crystal; case; functional; remark; result
Ta substituting for one Si atom at a depth of 2.8 Å in Si/Ti-terminated C54-TiSi2(131); axes a < b < c; BEEF-vdW on rescaled rev-vdW-DF2 geometries; the same calculation in rev-vdW-DF2 missed its lab check on pure metals; "substitution energy (Ta taken from solid Ta, Si returned to solid Si) 1.21 eV; segregation energy (from the like site 4.6 Å deep, negative if this site is favored) -0.36 eV"
H in place of one Ru atom 2.1 Å below the Al/Ru-terminated RuAl(110) surface; H sits at the side of the vacancy, whose formation is included; rev-vdW-DF2; this method missed its lab check on pure metals; "substitution energy (H taken from gaseous ½ H2, Ru returned to solid Ru) 1.05 eV; segregation energy (from the like site 4.2 Å deep, negative if this site is favored) -0.49 eV"
Nb substituting for one Cu atom at a depth of 5.4 Å in Cu(100); -; BEEF-vdW on rescaled rev-vdW-DF2 geometries; the same calculation in rev-vdW-DF2 missed its lab check on pure metals; substitution energy (Nb taken from solid Nb, Cu returned to solid Cu) 1.14 eV
Ir substituting for one Si atom at a depth of 1.6 Å in Ni/Si-terminated NiSi(010); axes b < a < c; rev-vdW-DF2; "this method missed its lab check on pure metals; a host atom moved far off its site; metastable, as a structure with a displaced host atom lies lower"; "substitution energy (Ir taken from solid Ir, Si returned to solid Si) 0.93 eV; segregation energy (from the like site 5.0 Å deep, negative if this site is favored) -1.43 eV"
Ir in place of one Ti atom 3.8 Å below the Si/Ti-terminated Ti5Si3(0001) surface; -; BEEF-vdW on rescaled rev-vdW-DF2 geometries; the same calculation in rev-vdW-DF2 missed its lab check on pure metals; substitution energy (Ir taken from solid Ir, Ti returned to solid Ti) -0.23 eV
substitutional H at a lattice site 3.9 Å below the stepped Ru(10-15) surface; H sits at the side of the vacancy, whose formation is included; rev-vdW-DF2; this method missed its lab check on pure metals; substitution energy (H taken from gaseous ½ H2, Ru returned to solid Ru) 2.56 eV
one Sc-for-Si substitution 2.5 Å deep in tetragonal MoSi2(112) with Si termination; -; BEEF-vdW on rescaled rev-vdW-DF2 geometries; the same calculation in rev-vdW-DF2 missed its lab check on pure metals; "substitution energy (Sc taken from solid Sc, Si returned to solid Si) 0.71 eV; segregation energy (from the like site 4.4 Å deep, negative if this site is favored) -0.19 eV"